Compound; Symmetry; Method; Remark; a-axis phonon-limited resistivity at 673 K [micro-ohm cm]; Electrical resistivity due to phonon scattering at 673 K, current along b [micro-ohm cm]; Electron-phonon resistivity at 673 K along [001] [micro-ohm cm]; Direction-averaged phonon-limited resistivity at 673 K [micro-ohm cm]
YCoGe₂; Cmcm; PBEsol + Boltzmann transport; the same calculation in r2SCAN missed its lab check; 43.7; 145; 35.0; 51.5